DFT-PBEsol gives orthorhombic VRb$_{2}$PAs (Immm) a N(E$_{F}$) of 0.415 states/eV per atom, a DOS spin polarization near E$_{F}$ of 26.49 % and a highest spin moment of any atom of 1.682 Bohr magnetons.